First-principles data

Formula & Space group & Case & lab value & Functional & Remark & Ionization energy [eV] \\
\hline
1T-TiS2 & - & atomically thin sheet, 3 layers & - & MS2 & - & 6.07 \\
InGeO3 & No. 162 & (10-10) face, 18.5 Å film & - & r2SCAN-L & - & 5.55 \\
CaOBr & - & substitutional tellurium impurity at the bromine site in a sheet, 1 in 8 & - & r2SCAN+rVV10 & doubtful & 6.28 \\
KGeF3 & - & thin film exposing the (100) face, about 14 Å thick (on the ordered crystal's own axes) & - & r2SCAN & - & 5.38 \\
brannerite Ti2UO6 & - & (110) face, 3.4 Å film & - & PBEsol & - & 3.93 \\
Ra2AsI & No. 166 & (11-20) face, 9.8 Å film & - & HSE06 & - & 3.29 \\
SrBa2S3 & No. 164 & (10-10) face, 3.8 Å film & - & HSE06 & - & 4.00 \\
AlN & No. 136 & (110) face, 5.6 Å film & AlN (P63mc): ionisation energy = 9.5 eV (air-exposed epitaxial film, unchanged after sputter and anneal, synchrotron ARUPS) & AM05 & - & 5.88 \\